r2SCAN+SOC predicts that the neutral v_Al defect (site 2 of 5) in ZnGa3Al12 (space group P4/mmm, #123) (pure-element reservoirs, 32-atom supercell) (remark: doubtful) has an E_f of 0.11 eV. DFT (PBEsol) gives the Na_Ca defect in CaY2ZrAs4 (space group P2/m, #10) (1/4 substitution) a DOS near EF (about ±0.4 eV) of 0.260 states/eV per atom. HISS predicts that ScV3B8 (space group P6/mmm, #191) has a DOS near EF (about ±0.4 eV) of 0.239 states/eV per atom. hybrid DFT (HSE06) predicts that the BaZn2Al (11-20) surface (space group R3m, #160) (slab thickness = 4.3 Å) (remark: doubtful) has a DOS near EF (about ±0.2 eV) of 0.512 states/eV per atom. MACE-MPA-0 (machine-learned potential) predicts that the Mg3Ge2 (100) surface (space group P43212, #96) (slab thickness = 10.6 Å) has a surface energy of 0.60 J/m2. hybrid DFT (HSE06) predicts that the ScAuSnS2Se (010) surface (space group Cmcm, #63) (slab thickness = 21.0 Å) has a computed direct band gap of 1.869 eV. hybrid DFT (HSE06) gives Rb2TeO2F4 (space group I4/m, #87) a computed widest band gap in the vicinity of the Fermi level of 5.338 eV and a computed electronic gap between occupied and empty levels of 5.338 eV. DFT (PBEsol) predicts that ZrGa2Al3 (space group C2/c) has a bulk elastic modulus of 96 GPa. DFT (PBEsol) predicts that Cs2GeCl4Br2 (space group I4/mmm) has a volume of 30.7 Å³ per atom. DFT (PBEsol) predicts that a neutral Ga-on-As antisite in Ga4N3As (space group Pm) (32-atom cell, from the pure elements) has an E_f of 0.47 eV. DFT (PBEsol) predicts that the Sc7Rh2Se2 (010) surface (space group Imm2, #44) (slab thickness = 21.0 Å) has a DOS near EF (about ±0.2 eV) of 0.904 states/eV per atom. vdW-DF2 gives Hg2Zn3S3Te2 (space group Cm) a formation energy of -0.43 eV per atom.